GGA-PBEsol run on BaLi2SiTe4 (space group I-42m) finished: Debye characteristic temperature from elastic data = 184.8 K
SCAN run on Li4CuCl5 (space group R3m), neutral Cl vacancy (site 4 of 5), 40-atom cell, from the pure elements (remark: doubtful: it includes the strain energy of another functional's geometry) finished: defect formation enthalpy ΔH_f = 5.08 eV
TASK run on RbIn4I5 (space group I4/m) finished: harmonic average of the effective mass of holes over crystal directions = 0.594 m0
r²SCAN run on intermetallic Pd5In6 (space group C2/m), neutral indium vacancy (V_In) (12-fold site), supercell of 33 atoms finished: density of states N(E) averaged over approximately E_F ± 0.4 eV = 0.359 states/eV per atom
GGA-PBEsol run on Pb3MgS2Se2 (space group R-3m), (10-10) surface, slab thickness = 5.9 Å finished: IP = 4.78 eV
GGA-PBEsol run on intermetallic Sr2IrGa2 (space group C2/m) finished: lowest q = 0 optical phonon frequency ν_opt (minus sign if imaginary) = 51.71 cm-1
GGA-PBEsol run on ordered HgSe0.2Te0.8 (space group I-4) finished: formation energy from the elements = -0.15 eV/atom
r²SCAN run on strontium magnesium tungsten nitride SrMg2WN4 (space group Pmn2_1), neutral magnesium vacancy (V_Mg), supercell of 32 atoms finished: average nearest-neighbor outward relaxation at the defect site = 0.241 angstrom, maximum change in position of a host atom = 0.347 angstrom
PET-OMAD-S+D3(BJ) (machine-learned potential) run on hafnium tin sulfide HfSnS4 (space group C2/c), 2D sheet, number of layers: 2 finished: cleavage energy E_cl = 0.57 J m-2
LDA run on zirconium tin selenide ZrSnSe4 (space group Imm2), 2D sheet, 1 layer thick (remark: doubtful) finished: IP = 5.57 eV
r²SCAN run on PbZnTe2 (space group P3m1) finished: theoretical direct band gap = 0.528 eV
GGA-PBEsol run on intermetallic AuCuIn2Sn4 (space group P3m1), neutral tin-on-copper antisite defect (Sn_Cu), 32-atom host supercell, chemical potentials taken from the elemental phases finished: defect formation enthalpy ΔH_f = 0.31 eV
r²SCAN run on ordered Li2S0.5Se0.5 (space group P4/mmm), nitrogen replacing sulfur (N_S), 1 of 4 replaced finished: substitutional energy = 4.91 eV
HSE06 run on ordered PbS0.2Se0.6Te0.2 (space group Cm), (010) surface, slab thickness = 8.7 Å finished: average nearest-neighbor distance = 2.827 angstrom, slab thickness d between the centres of the outermost atoms = 7.064 angstrom, minimum interatomic distance = 2.718 angstrom
GGA-PBEsol run on intermetallic LaCuZnGa2 (space group I-4m2) finished: density of states N(E) averaged over approximately E_F ± 0.4 eV = 0.437 states/eV per atom
HSE06 run on PdNiGe2 (space group P21/m), Ga substituting for Ge (8-fold site), 12.5% Ga finished: density of states N(E) averaged over approximately E_F ± 0.4 eV = 0.235 states/eV per atom
LDA run on intermetallic Cu2Al3 (space group P-3m1), arsenic replacing aluminum (As_Al) (6-fold site), 1 of 18 replaced (remark: doubtful: it includes the strain energy of another functional's geometry) finished: substitutional energy = 0.94 eV
vdW-DF3-opt1 run on scandium iodide ScI3, 2D sheet finished: IP = 6.21 eV
MS0 run on ordered ZrPtTe1.5Se2.5 (space group Pm) finished: density of states N(E) averaged over approximately E_F ± 0.4 eV = 0.189 states/eV per atom
HSE06 run on yttrium copper manganese telluride YCuMnTe3 (space group Cmcm) finished: largest atomic spin magnetic moment = 4.515 μ_B
r²SCAN run on zirconium molybdenum oxide ZrMoO4 (space group I4_1/amd), (110) surface, slab thickness = 3.5 Å finished: largest atomic spin magnetic moment = 1.238 μ_B
r²SCAN run on intermetallic MgTiFe4 (space group F-43m), neutral titanium vacancy (V_Ti), supercell of 24 atoms (remark: doubtful) finished: average nearest-neighbor outward relaxation at the defect site = 0.019 angstrom, maximum change in position of a host atom = 0.054 angstrom
r²SCAN run on beryllium cadmium zinc sulfide BeCdZn2S4 (space group Cm), selenium replacing sulfur (Se_S) (site 1 of 8), 1 of 16 replaced finished: unit-cell parameter a = 25.35 angstrom, unit-cell parameter b = 3.798 angstrom, unit-cell edge length c = 6.609 angstrom, average distance from the dopant site to its 4 nearest neighbors = 2.499 angstrom, relative change in volume per atom = 0.917 %
r²SCAN run on rhodium palladium silicide Rh2PdSi2 (space group P4/mbm) finished: volume = 13.4 Å³ per atom
PET-OMat-S (machine-learned potential) run on ordered MgIn1.5Ga0.5O4 (space group R-3m), neutral gallium vacancy (V_Ga), 56-atom host supercell, chemical potentials taken from the elemental phases finished: defect formation enthalpy ΔH_f = 8.01 eV
GGA-PBEsol run on intermetallic Ti3Mo2, slab cut parallel to the (0001) plane, ~9 Å slab cut parallel to {111} of the cubic parent structure, with V occupying the outermost Ti sites finished: net magnetization = 0.21 μB/atom
HSE06 run on Mg2ZnTe3 (space group Cc), (010) surface, 20.1 Å film finished: IP = 6.19 eV
HISS run on FeSbSe (space group P2_1/c), (010) surface, slab thickness = 9.0 Å finished: theoretical direct band gap = 1.317 eV
HSE06 run on intermetallic Pd5Au7, slab cut parallel to the (100) plane, ~13 Å thick ({10-12} of the parent hexagonal lattice), outermost Au replaced by Cd finished: theoretical bandgap energy = 0.00 eV
GGA-PBEsol run on Ru2Ni3Cu2 (space group R-3m), Au substituting for Ni (next to 12 Ni), 16.7% Au finished: unit-cell parameter a = 2.619 angstrom, unit-cell edge length c = 43.39 angstrom, average distance from the dopant site to its 12 nearest neighbors = 2.656 angstrom, relative change in volume per atom = 4.136 %
LDA run on In2Ba3As2P2 (space group Cm) (remark: doubtful: it includes the strain energy of another functional's geometry) finished: Ba3In2As4–Ba3In2P4 mixing energy (C2/m endmembers as reference) = 3.012 meV/atom
GGA-PBEsol run on BaRu2Ge2 (space group Fddd), (010) surface, 15.7 Å film finished: density of states N(E) averaged over approximately E_F ± 0.2 eV = 0.585 states/eV per atom